Computed values

Crystal; Symmetry; Theory; Remark; Result
tetragonal PtIr2Hf; P4/mmm; r²SCAN; -; "colour CIELAB (L*) 73; colour CIELAB (a*) 7; colour CIELAB (b*) -5; colour CIELAB (C*) 9"
SrAgScS3; P21/m; r²SCAN; -; "elastic constant (C11) 71.5 GPa; elastic constant (C12) 33.1 GPa; elastic constant (C13) 47.5 GPa; elastic constant (C22) 124 GPa; elastic constant (C23) 42.2 GPa; elastic constant (C33) 103 GPa"
rhombohedral TmHIBr; R3m; r²SCAN+rVV10 shifted to the HSE06 gap; 4f levels left out; "onset of direct absorption at 1 per μm 4.37 eV; computed onset above band gap 0.28 eV; onset of direct absorption at 10 per μm 4.47 eV; direct absorption at 589 nm 0.00 per μm; efficiency of an ideal solar cell 0.5 μm thick by direct absorption 0.0 %"
monoclinic U2CeLiSe4; P2/m; r²SCAN; -; magnetic moment 0.6 μB/atom